Task: estimate the LDA result for AuInSe2 (space group I-42d).
Answer: average volume per atom 27.1 Å^3/atom

Task: estimate the LDA result for cubic ZrOsCoGa intermetallic (space group F-43m, no. 216).
Answer: average volume per atom 14.2 Å^3/atom

Task: estimate the PBEsol result for monoclinic YAu$_{3}$O$_{6}$ (yttrium gold oxide) (space group C2/m, no. 12) (remark: without LO-TO splitting).
Answer: maximum zone-center phonon frequency (no LO-TO splitting) 710 cm^-1

Q: What does r2SCAN give for tetragonal CaLaLiIn intermetallic (space group P4/nmm, no. 129)?
A: The average volume per atom is 29.7 Å^3/atom.

Q: What does optPBE-vdW give for CoNi3Ge2 (space group P3m1) (on the lattice of PtNi3Ge2)?
A: The theoretical E$_{g}$ is 0.00 eV.

Q: What does PBEsol+D3(BJ) give for cubic phosphorus (space group Pa-3, no. 205) (under 3 GPa pressure) (remark: doubtful)?
A: The mean density of states in a window of roughly ±0.4 eV centred on E$_{F}$ is 0.338 states/eV per atom.

Q: What does TM give for triclinic AuRb$_{4}$I$_{2}$Cl (space group P-1, no. 2) (remark: doubtful: it includes the strain energy of another functional's geometry)?
A: The total-energy difference E − E(ordered P2/m) is 8.589 meV/atom.

Q: What does rev-vdW-DF2 give for orthorhombic Si$_{2}$C$_{3}$ (space group Imm2, no. 44)?
A: The average volume per atom is 10.4 Å^3/atom.